Simulation summary

compound & symmetry & case & theory & remark & result \\
\hline
amorphous oxide of In and Ga in the atomic ratio 1:5 & - & O atom (bonded to 3 Ga; 2.74 Å from the defect) at interstitial H (charge -1; as a hydroxyl; nearest metals Ga at 2.2 Å, In at 2.6 Å, Ga at 2.8 Å, Ga at 2.8 Å and Ga at 3.1 Å) & r2SCAN & such values missed their lab check; a learned potential made the glass; metals trap two of the electrons, and in HSE06 such forms are almost never as stable as charge +1; includes a lasting rearrangement of the glass & quadrupole coupling C_Q of ¹⁷O 5.53 MHz; field-gradient asymmetry η 0.57 \\
borosilicate glass with four B to 15 Si (modelled as Si30B8O72) & - & one HF molecule, at one cell's bottleneck, in a ring of 6 Si, 2 B and 8 O atoms, centred 2.03 Å from the nearest atom of the undisturbed glass, closest contact H to O 1.54 Å & transition-state theory on r2SCAN+rVV10 & not checked against measurements; the glass is a bond-switching model; uncertain by an order of magnitude or more; a real film may be far more permeable & log10 of the permeability in mol/(m s Pa) (that cell's, dilute gas, 200 °C) -16.8; log10 of the permeability in mol/(m s Pa) (that cell's, dilute gas, 400 °C) -16.3; log10 of the permeability in mol/(m s Pa) (that cell's, dilute gas, 900 °C) -15.7 \\
gaseous TiF4(CO) & - & name: carbonyltetrafluorotitanium & CCSD(T)//ωB97X-D3(BJ) & not checked against measurements; a large triples correction & anion vertical detachment energy (the anion is in loosely held pieces) 2.75 eV \\
zinc selenide (ZnSe) & - & point defect Ge_Zn, energetically preferred configuration in each charge state & r2SCAN & not checked against measurements & isotropic principal value of the elastic dipole (positive if it expands the crystal) (charge 0) 6.4 eV \\
CHC adsorbed on Al/Co-terminated CoAl(110) precovered with 6.6 O per nm² & - & 0.91 nm² cell & rev-vdW-DF2 & this method missed its lab check on clean surfaces & formation energy (against CH4(g) and H2(g)) 2.34 eV; change in adsorption energy from the clean surface (positive if weaker) -0.09 eV \\
zinc-blende InP & F-43m & N on P's site next to O on P's site, charge -1, C1 but nearly Cs symmetry, local vibrational mode: the 4th highest of 5 & r2SCAN & - & isotope shift of the harmonic wavenumber (¹⁸O in place of ¹⁶O at the defect's O) -18.5 cm-1 \\
HF-induced splitting of the Si–N bond in a water-solvated silicon nitride cluster (Si(NHSiH₃)₂(NH₂)-NHSiH₃) & - & 3 extra explicit H2O, [etchant] = 1 M, associative pathway & r2SCAN-D4/SMD//B3LYP-D4 & this method missed its lab check & Gibbs energy of the fourth intermediate relative to the separated reactants (adduct, 25 °C) -14.5 kJ/mol; Gibbs energy of the fourth transition state relative to the separated reactants (Si-N breaks, 25 °C) -2.8 kJ/mol \\
Al₃O₃N (amorphous) & - & one Ne atom & r2SCAN+rVV10 & not checked against measurements; a learned potential made the glass; in some cells the top is approximate, as no saddle converged, or what the saddle joins is unconfirmed, or the barrier is only a lower bound for its path & barrier to permeation (highest point of the easiest path through the glass, relative to the free gas, median over 5 cells) 2.96 eV; barrier to permeation with zero-point energy (highest point of the easiest path through the glass, relative to the free gas, median over 5 cells) 3.01 eV; barrier to diffusion (highest point of the easiest path through the glass, relative to the lowest site, median over 5 cells) 2.42 eV; barrier to diffusion with zero-point energy (highest point of the easiest path through the glass, relative to the lowest site, median over 5 cells) 2.43 eV \\
CH₃CHCH₂ adsorbate on the Si/Ti-terminated Ti₅Si₃(0001) facet & - & - & rev-vdW-DF2 & the program warned about an electronic state & zero-point energy change on adsorption -0.02 eV; net Bader charge on the adsorbate -0.88 e; work function change on adsorption (one adsorbate per 1.44 nm²) -0.13 eV; highest harmonic wavenumber of the adsorbate 2992 cm-1 \\
Cl-covered Ta(110) at a coverage of 3.3 Cl atoms/nm², starting from the clean surface & - & reaction 1/2 Cl2(g) → Cl(surface), 0.92 nm² surface cell & r2SCAN+rVV10 & this method missed its lab check & mean reaction energy (from zero up to this coverage) -3.80 eV; mean reaction energy (from 1.1 per nm² up to this coverage) -3.84 eV \\
O-atom transfer Pt(CH₂CHCH₂)₂(g) + N₂O(g) → PtO(CH₂CHCH₂)₂(g) + N₂(g) & - & - & r2SCAN-D4//ωB97X-D3(BJ) & the same calculation in ωB97M-V missed its lab check on activation energies; a far lower saddle may exist & activation enthalpy at 298 K (from separated reactants, singlet path) 184.1 kJ/mol \\
gaseous Co(CO)2(NO)(SMe2) & - & name: dicarbonyl(dimethyl sulfide)(nitrosyl)cobalt & PBE0-D3(BJ)//ωB97X-D3(BJ) & not checked against measurements; the double hybrid and the other functionals disagree & vertical ionization energy 7.40 eV \\